Calculated properties

Q: What does PBE0 give for LiY(SeO₄)₂ (I4̄, tetragonal)?
A: The formation energy from the elements is -1.55 eV/atom.